Computed values

* Zr3Ni2Zn (space group Fd-3m): r²SCAN (remark: the magnetic order is undecided) net magnetization 0.18 Bohr magnetons per atom